Simulation summary

Within linear response in r²SCAN, orthorhombic intermetallic Th2ReTc2Al (space group Cmcm) is found to have an electron-phonon coupling λ of 0.74.

Within r²SCAN, hexagonal calcium rhodium silicide CaRh6Si4 (space group P-6m2) is found to have a density of 8.08 g/cm³, a cohesive energy of 5.81 eV/atom and a states at Fermi level of 0.317 per eV per atom.

Cd3ZnTe4 (space group I-42m) (temperature: 300, bands: hse06, carriers: electrons, doping: 19) was studied in AMSET (r²SCAN's bands fitted to HSE06's, with spin-orbit coupling), where its Seebeck coefficient with 10¹⁹ electrons per cm³ at 300 K by AMSET equals -79 μV/K.

Within r²SCANh, monoclinic Nb9O21(PO4) (space group C2) is found to have a formation energy of -2.87 eV/atom.

Within r²SCAN, tetragonal intermetallic Lu2Au3 (space group I4/mmm) is found to have a volume of 20.5 Å³/atom.

hexagonal barium calcium fluoride Ba2CaF6 (space group P-62m) was studied in r²SCAN, where its static dielectric constant equals 11.0.

Within r²SCAN, β-Na2ThF6 is found to have a volume of 13.1 Å³/atom.

orthorhombic Ag2ZnBr3Cl (space group Pmn21) was studied in r²SCAN+rVV10, where its net magnetic moment equals 0.00 μB/atom.

Within r²SCAN, orthorhombic RbBiB2O6 (space group Ama2) (remark: without LO-TO splitting) is found to have a highest zone-center phonon frequency of 1375 cm-1.

orthorhombic barium cadmium arsenide Ba2CdAs2 (space group Cmc21) was studied in r²SCAN, where its mean electron effective mass equals 0.19 m_e.

SnSbTe4 (space group P-3m1) was studied in r²SCAN+rVV10 (remark: only rough, in a semimetal), where its ratio of the second-greatest to the greatest of the three principal plasma energies equals 1.

Within PBEsol, orthorhombic scandium molybdenum boride ScMo2B4 (space group Immm) is found to have a formation energy of -0.74 eV/atom.

Within r²SCAN, Ti4SnC3 (space group P3m1) is found to have a net magnetic moment of 0.00 μB/atom.

Mo2AuGeC (space group P3m1) was studied in PBE, where its formation energy equals 0.02 eV/atom.

orthorhombic BaSiO3 (space group Cmc21) was studied in r²SCAN (remark: without LO-TO splitting), where its highest zone-center phonon frequency equals 1002 cm-1.

cubic intermetallic YScAl2 (space group Fm-3m) was studied in r²SCAN, where its density equals 3.67 g/cm³, its energy above competing phases equals 51 meV/atom, its cohesive energy equals 4.26 eV/atom and its states at Fermi level equals 0.32 per eV per atom.

Within DD-r²SCANH with spin-orbit coupling, orthorhombic magnesium ruthenium hydride Mg2RuH4 (space group Cmcm) is found to have a computed band gap of 2.02 eV.

Within r²SCAN, tetragonal cadmium palladium fluoride CdPdF4 (space group I4/mcm) is found to have a shear modulus of 35 GPa and a Young's modulus of 93 GPa.

NaLi3Zn2Cl8 (space group R-3m) was studied in r²SCAN+rVV10, where its volume equals 20.2 Å³/atom.

Within PBE, rhombohedral Li2Sr2As2Te (space group R-3m) (gap: HSE06, wavelength: 589, thickness: 500) is found to have a computed Kane energy of the transition across the least direct gap of 0.56 eV.

Within r²SCAN+rVV10, trigonal SnB2O3F2 (space group P31m) (remark: without LO-TO splitting) is found to have a highest zone-center phonon frequency of 1021 cm-1.

orthorhombic copper gallium oxide CuGa2O4 (space group Cmmm) was studied in r²SCAN (remark: the magnetic order is undecided), where its net magnetic moment equals 0.15 μB/atom.

Within r²SCAN, tetragonal intermetallic NbPt (space group P4/mmm) is found to have a formation energy of -0.71 eV/atom.

Within HSE06, trigonal strontium calcium magnesium nitride SrCa2Mg6N6 (space group P-3m1) is found to have a computed least direct gap of 3.08 eV.

orthorhombic NaGaOSe (space group Pmc21) was studied in r²SCAN+rVV10, where its volume equals 19.6 Å³/atom.

tetragonal Li2GeN2 (space group I-42d) was studied in r²SCAN, where its density equals 3.72 g/cm³ and its cohesive energy equals 3.89 eV/atom.

Within PBEsol with the coupling to phonons, orthorhombic lanthanum silver silicide LaAgSi2 (space group Cmcm) is found to have a Sommerfeld coefficient γ of 3.30 mJ/(mol K²).

ScIr3B (space group Pm-3m) was studied in r²SCAN, where its phonon-limited resistivity at 300 K along the best direction in r2SCAN equals 28.22 μΩ cm, its ratio of the highest to the lowest resistivity by direction in r2SCAN equals 1, its phonon-limited resistivity at 77 K by Ziman's formula in r2SCAN equals 5.47 μΩ cm, its rise of the phonon-limited resistivity with temperature at 300 K in r2SCAN equals 0.352 % per K, its Drude lifetime of the electrons at 300 K in r2SCAN equals 10.4 fs and its plasma energy in r2SCAN equals 4.08 eV.

orthorhombic intermetallic SrMg2Cd (space group Cmcm) was studied in r²SCAN, where its formation energy equals -0.19 eV/atom.

Within r²SCAN, orthorhombic Li2SiS3 (space group Cmc21) is found to have a density of 1.95 g/cm³, an energy above competing phases of -10 meV/atom and a cohesive energy of 3.99 eV/atom. As measured, it has a density of 1.97 g/cm³ (equilibrium orthorhombic, calculated from lattice parameters).

trigonal BiTeAt (space group P-3m1) was studied in rev-vdW-DF2, where its density equals 7.66 g/cm³ and its energy above competing phases equals -28 meV/atom.

Within r²SCAN, PbZn(BO3)Br (space group P3) is found to have a volume of 19.7 Å³/atom.